B3LYP-D4/C-PCM predicts that the third transition state in the aqueous cleavage of the Si-O bond of SiF-O at a corner of the prism Si6O9, on the edge between its two triangles, whose other corners bear H (a cluster model of SiO2) by water (3 further explicit waters, in pure water, associative path; at this point: 2 H transfers) has a length of the Si–O bond to the leaving group of 1.945 angstrom and an unsigned wavenumber of the imaginary mode of 246 cm^-1.
B3LYP-D4/C-PCM gives the intermediate in the aqueous cleavage of the Si-O bond of Si(OH)3-OH by water (helped by acetic acid) (3 further explicit waters, etchant at 1 mol/L, associative path; at this point: adduct) a length of the Si–O bond to the leaving group of 1.963 angstrom.
B3LYP-D4/C-PCM predicts that the third transition state in the aqueous cleavage of the Si-O bond of Si(OH)3-OH by H2PO4⁻ (3 further explicit waters, etchant at 1 mol/L, associative path; at this point: Si-O breaks) has a length of the Si–O bond to the leaving group of 2.218 angstrom and an unsigned wavenumber of the imaginary mode of 103 cm^-1.
B3LYP-D4/C-PCM predicts that the first transition state in the aqueous cleavage of the Si-O bond of Si(OH)3-OH by F⁻ (2 further explicit waters, etchant at 1 mol/L, associative path; at this point: Si-F forms) has a length of the Si–O bond to the leaving group of 1.665 angstrom, an unsigned wavenumber of the imaginary mode of 148 cm^-1, a r(Si–F, forming) of 2.113 angstrom and an angle θ between the incipient bond and the bond to the leaving group (LG) of 82 deg.